DFT results

Calculations on BaSrBi4O12 (barium strontium bismuth oxide) [C2/m] with r2SCAN+rVV10 (remark: doubtful) yield a direction-averaged hole mass mh (harmonic mean) of 4.107 mₑ.
With r²SCAN, we obtain for the (100) surface of CsRbH2Cl4 [I422] (14.3 Å film) a valence band maximum below the vacuum level of 7.2 eV.
With PET-OMAD-S (machine-learned potential), we obtain for a neutral selenium-on-cadmium antisite defect (site 2 of 3) in Zn2Cd3Se4Te [Cm] (vs. pure elements, 30 atoms/cell) a defect formation energy of 2.5 eV.
Calculations on a neutral vacant tellurium site (5-fold site) in Ca6LaTe8 (calcium lanthanum telluride) [I4/mmm] (vs. pure elements, 30 atoms/cell) with PET-OMat-S (machine-learned potential) yield a defect formation energy of 0.9 eV.
Calculations on a copper dopant on a ruthenium site in B20 RuGe (1 in every 16 substituted) with rSCAN (remark: doubtful: it includes the strain energy of another functional's geometry) yield a substitution energy of 0.8 eV.
Calculations on the (100) surface of SrPdCuGe2 [I-4m2] (6.5 Å film) with LDA (remark: doubtful: it includes the strain energy of another functional's geometry) yield a γ_surf of 1.2 J/m2.
With HSE06+D3(BJ), we obtain for a neutral vacant antimony site (site 2 of 3) in Sb3AsTe3 [C2/m] (vs. pure elements, 42 atoms/cell) (remark: doubtful: it includes the strain energy of another functional's geometry) a defect formation energy of 1.5 eV.
With HISS, we obtain for LaAu6Si2 (lanthanum gold silicide) [P4/mmm] a DOS within ~0.4 eV of EF of 0.308 states/eV per atom.